Computed values

ZrPtZnIn in F-43m
functional: GAM
density of states within about 0.2 eV of the Fermi energy: 0.417 states/eV per atom
mean Fermi speed: 5.383 10⁵ m/s

NiAs-type aluminum monophosphide, (10-10) slab, 9.3 Å thick film
functional: DFT (LDA)
density of states within about 0.2 eV of the Fermi energy: 0.302 states/eV per atom

Mg₂LaAu₄Zn in R-3m
functional: HSEsol
density of states within about 0.2 eV of the Fermi energy: 0.415 states/eV per atom

zirconium(IV) telluride (ZrTe₂) in P6₃mc, 2D sheet, N = 3 layers
functional: r2SCAN+D3(BJ)
density of states within about 0.2 eV of the Fermi energy: 0.249 states/eV per atom